First-principles data

compound, system, functional, remark, Hf 4f binding energy shift relative to defect-free bulk in the initial-state approximation (single atom 3.0 Å from the defect centre) [eV]
monoclinic HfO2, "complex of substitutional scandium on the hafnium site and substitutional tin on the hafnium site, charge state -1", r²SCAN, "such values missed their lab check, which had only other elements", -0.30